Calculated properties

hexagonal scandium zirconium nitride ScZrN (P-6m2), -1.5% biaxial strain in the (11-20) plane by hybrid DFT (HSE06) (remark: without LO-TO splitting) => highest zone-center phonon 587 cm⁻¹